Simulation summary

Ga<sub>2</sub>AlB<sub>2</sub>P<sub>5</sub> (space group No. 160), +1% uniaxial strain along [0001] by PBEsol → volume 16.7 Å³ per atom
WSnS<sub>4</sub> (space group No. 8) by r2SCAN+D3(BJ) → energy of formation -0.42 eV per atom